Computed values

HSE06 run on wurtzite aluminum nitride, magnesium-zirconium pair (Mg_Al–Zr_Al), charge +1, spin 1/2, about Cs symmetry, nucleus: Al with 4 N at 1.87 to 1.91 Å, 1.91 Å from the atom with the most spin finished: quadrupole coupling eQVzz/h of ²⁷Al = 5.54 MHz, field-gradient asymmetry η = 0.43, net spin on the atom (in its Voronoi cell) = -0.004 electrons, net s spin on the atom (in its PAW sphere) = -0.003 electrons, net p spin on the atom (in its PAW sphere) = -0.005 electrons, net d spin on the atom (in its PAW sphere) = 0.004 electrons
HSE06 run on θ-alumina, hafnium-vacancy pair (Hf_Al–v_Al), charge 0, spin 1, on the Al site with 4 O at a mean 1.77 Å and the Al site with 4 O at a mean 1.77 Å, about Cs symmetry, nucleus: Al with 6 O at 1.86 to 2.02 Å, 1.89 Å from the atom with the most spin, mean of 2 alike (remark: the ground state is unsure) finished: quadrupole coupling eQVzz/h of ²⁷Al = 2.67 MHz, field-gradient asymmetry η = 0.64, net spin on the atom (in its Voronoi cell) = -0.005 electrons, net s spin on the atom (in its PAW sphere) = -0.003 electrons, net p spin on the atom (in its PAW sphere) = -0.004 electrons, net d spin on the atom (in its PAW sphere) = -0.001 electrons